With GGA-PBEsol, we obtain for CdY [Pm-3m] (on the lattice of ZnY) a bulk modulus of 110 GPa.
Calculations on InCrO₂ [C2/m] with PET-OMat-S (machine-learned potential) yield a bulk modulus of 130 GPa.
With DFT-LDA, we obtain for Ca₂SeF₂ [P-3m1] (on the lattice of Ca2SF2) a bulk modulus of 96 GPa.
With GGA-PBEsol, we obtain for TaPd [P4/mmm] a bulk modulus of 230 GPa.